DFT results

## TaSe (R-3m)
r²SCAN+rVV10 results
shear modulus of elasticity: 28 GPa
tensile modulus: 72 GPa

## IrScSb (No. 216)
r²SCAN+rVV10 results
shear modulus of elasticity: 57 GPa
tensile modulus: 150 GPa

## Cr2Ti4Ge5 (No. 72)
GGA-PBEsol results
shear modulus of elasticity: 107 GPa
tensile modulus: 263 GPa

## Fe7InN2 (Fm-3m)
r²SCAN results
shear modulus of elasticity: 76 GPa
tensile modulus: 201 GPa

## Al20BiGd11O48 (No. 22)
r²SCAN results
shear modulus of elasticity: 107 GPa
tensile modulus: 269 GPa

## Be15CuO16 (No. 8)
r²SCAN results
shear modulus of elasticity: 140 GPa
tensile modulus: 346 GPa

## GeSi2S6 (No. 122)
r²SCAN+rVV10 results
shear modulus of elasticity: 21 GPa
tensile modulus: 51 GPa

## MgCu2SiSe3S (No. 31)
r²SCAN+rVV10 results
shear modulus of elasticity: 27 GPa
tensile modulus: 72 GPa